Crystal & Symmetry & Method & Result \\
\hline
MgCuZn & No. 74 & r²SCAN & mean Bader effective charge QB of Mg 1.55 e; mean Bader effective charge QB of Cu -0.90 e; mean Bader effective charge QB of Zn -0.65 e \\
Na2CaPuF8 & No. 119 & r2SCAN+U & mean Bader effective charge QB of Na 0.91 e; mean Bader effective charge QB of Ca 1.70 e; mean Bader effective charge QB of Pu 2.79 e; mean Bader effective charge QB of F -0.79 e \\
Ba2BiFeSe5 & Pnma & r2SCAN+rVV10 & mean Bader effective charge QB of Ba 1.47 e; mean Bader effective charge QB of Bi 1.12 e; mean Bader effective charge QB of Fe 0.98 e; mean Bader effective charge QB of Se -1.01 e \\
Ti2NbAs2 & No. 127 & r²SCAN & mean Bader effective charge QB of Ti 1.25 e; mean Bader effective charge QB of Nb 0.47 e; mean Bader effective charge QB of As -1.49 e \\
Na3PdH4 & No. 31 & r²SCAN & mean Bader effective charge QB of Na 0.81 e; mean Bader effective charge QB of Pd -0.48 e; mean Bader effective charge QB of H -0.49 e \\
Co5Ni & Amm2 & r²SCAN & mean Bader effective charge QB of Co 0.03 e; mean Bader effective charge QB of Ni -0.17 e \\
LaSc2Cu4Al & No. 166 & r²SCAN & mean Bader effective charge QB of La 1.40 e; mean Bader effective charge QB of Sc 1.45 e; mean Bader effective charge QB of Cu -1.29 e; mean Bader effective charge QB of Al 0.84 e \\
Sr2Pt4Ge3Si & No. 115 & r²SCAN & mean Bader effective charge QB of Sr 1.42 e; mean Bader effective charge QB of Pt -1.14 e; mean Bader effective charge QB of Ge 0.33 e; mean Bader effective charge QB of Si 0.70 e \\
AgSn4Te5 & No. 139 & r2SCAN+rVV10 & mean Bader effective charge QB of Ag 0.25 e; mean Bader effective charge QB of Sn 0.69 e; mean Bader effective charge QB of Te -0.60 e \\
C8H4B2S6 & No. 14 & r2SCAN+rVV10 & mean Bader effective charge QB of C -0.20 e; mean Bader effective charge QB of H 0.13 e; mean Bader effective charge QB of B 1.16 e; mean Bader effective charge QB of S -0.21 e \\
LaNi2Cu10 & No. 69 & r²SCAN & mean Bader effective charge QB of La 1.53 e; mean Bader effective charge QB of Ni -0.24 e; mean Bader effective charge QB of Cu -0.11 e \\
AgIn2Ga2 & No. 72 & r²SCAN & mean Bader effective charge QB of Ag -0.37 e; mean Bader effective charge QB of In 0.24 e; mean Bader effective charge QB of Ga -0.05 e \\
BaTa(BF4)F6 & No. 13 & r²SCAN & mean Bader effective charge QB of Ba 1.81 e; mean Bader effective charge QB of Ta 3.30 e; mean Bader effective charge QB of B 2.52 e; mean Bader effective charge QB of F -0.76 e \\
Ca2NiIr3Sn4 & No. 115 & r²SCAN & mean Bader effective charge QB of Ca 1.46 e; mean Bader effective charge QB of Ni -0.26 e; mean Bader effective charge QB of Ir -1.45 e; mean Bader effective charge QB of Sn 0.42 e \\
Li3Tl3CdBr8 & No. 166 & r2SCAN+rVV10 & mean Bader effective charge QB of Li 0.91 e; mean Bader effective charge QB of Tl 0.67 e; mean Bader effective charge QB of Cd 1.08 e; mean Bader effective charge QB of Br -0.73 e \\
Zr2Cu2In & No. 136 & r²SCAN & mean Bader effective charge QB of Zr 1.36 e; mean Bader effective charge QB of Cu -1.09 e; mean Bader effective charge QB of In -0.54 e \\
Na3ScF7 & No. 8 & r²SCAN & mean Bader effective charge QB of Na 0.91 e; mean Bader effective charge QB of Sc 2.24 e; mean Bader effective charge QB of F -0.71 e \\
RbTl2InBr4 & No. 10 & r2SCAN+rVV10 & mean Bader effective charge QB of Rb 0.83 e; mean Bader effective charge QB of Tl 0.67 e; mean Bader effective charge QB of In 0.72 e; mean Bader effective charge QB of Br -0.72 e \\
Rb2YBiTe4 & No. 10 & r2SCAN+rVV10 & mean Bader effective charge QB of Rb 0.77 e; mean Bader effective charge QB of Y 1.89 e; mean Bader effective charge QB of Bi 0.91 e; mean Bader effective charge QB of Te -1.09 e \\
MnCr2F8 & I-42m & r2SCAN+U & mean Bader effective charge QB of Mn 1.72 e; mean Bader effective charge QB of Cr 2.09 e; mean Bader effective charge QB of F -0.74 e \\
MnPd2O6 & No. 58 & r²SCAN & mean Bader effective charge QB of Mn 2.01 e; mean Bader effective charge QB of Pd 1.59 e; mean Bader effective charge QB of O -0.87 e \\
Mg2VRh5B2 & No. 127 & r²SCAN & mean Bader effective charge QB of Mg 1.64 e; mean Bader effective charge QB of V 1.15 e; mean Bader effective charge QB of Rh -0.86 e; mean Bader effective charge QB of B -0.05 e \\
Rb2LiVO4 & No. 36 & r²SCAN & mean Bader effective charge QB of Rb 0.86 e; mean Bader effective charge QB of Li 0.89 e; mean Bader effective charge QB of V 2.20 e; mean Bader effective charge QB of O -1.21 e \\
BaSO4-type NaBH4 & - & r²SCAN & mean Bader effective charge QB of Na 0.90 e; mean Bader effective charge QB of B 1.80 e; mean Bader effective charge QB of H -0.67 e \\
Y2Ni3PdAs4 & No. 115 & r²SCAN & mean Bader effective charge QB of Y 1.78 e; mean Bader effective charge QB of Ni -0.19 e; mean Bader effective charge QB of Pd -0.51 e; mean Bader effective charge QB of As -0.62 e \\
LiPaBr5 & No. 15 & r2SCAN+rVV10 & mean Bader effective charge QB of Li 0.90 e; mean Bader effective charge QB of Pa 2.33 e; mean Bader effective charge QB of Br -0.65 e \\
MgAu5In4 & No. 1 & r²SCAN & mean Bader effective charge QB of Mg 1.60 e; mean Bader effective charge QB of Au -0.87 e; mean Bader effective charge QB of In 0.69 e \\
Sr2Cu & Pnma & r2SCAN+rVV10 & mean Bader effective charge QB of Sr 0.75 e; mean Bader effective charge QB of Cu -1.50 e \\
YMn4Ga4Al4 & No. 139 & r²SCAN & mean Bader effective charge QB of Y 1.58 e; mean Bader effective charge QB of Mn -0.48 e; mean Bader effective charge QB of Ga -0.58 e; mean Bader effective charge QB of Al 0.66 e \\
C10H11ClN3O4P & No. 2 & r2SCAN+rVV10 & mean Bader effective charge QB of C 0.26 e; mean Bader effective charge QB of H 0.13 e; mean Bader effective charge QB of P 3.80 e; mean Bader effective charge QB of O -1.37 e; mean Bader effective charge QB of N -0.70 e; mean Bader effective charge QB of Cl -0.25 e \\
Ni8Pd2Cu & P-1 & r²SCAN & mean Bader effective charge QB of Ni 0.08 e; mean Bader effective charge QB of Pd -0.35 e; mean Bader effective charge QB of Cu 0.09 e \\
Ti5MnFe6 & No. 71 & r²SCAN & mean Bader effective charge QB of Ti 1.19 e; mean Bader effective charge QB of Mn 0.09 e; mean Bader effective charge QB of Fe -1.01 e \\